First-principles data

When Br4 In1 V1 (C2/m) is calculated with r²SCAN+U+rVV10, the magnetic moment per atom is 0.33 μ_B/atom.

When Ag2 Fe1 Mn2 O12 P3 (C2) is calculated with r²SCAN+U, the magnetic moment per atom is 0.25 μ_B/atom.

When C22H24Eu2O16 (P-1) is calculated with r²SCAN+rVV10, the magnetic moment per atom is 0.09 μ_B/atom.

We ran r²SCAN+rVV10 on Ag1 Ba8 Pt3 (R-3m) and found that its magnetic moment per atom is 0.04 μ_B/atom.

When Mn1 Np1 S5 Sn2 (Cmc21) is calculated with r²SCAN+rVV10, the magnetic moment per atom is 0.00 μ_B/atom.

When Np6 O12 Pu1 (R-3) is calculated with r²SCAN, the magnetic moment per atom is 1.37 μ_B/atom.

We ran r²SCAN on Gd1 K2 O8 Rb1 Ta2 (P-3m1) and found that its magnetic moment per atom is 0.50 μ_B/atom.

We ran r²SCAN+U on Ca1 Cr1 O12 P4 (C2/c) and found that its magnetic moment per atom is 0.22 μ_B/atom.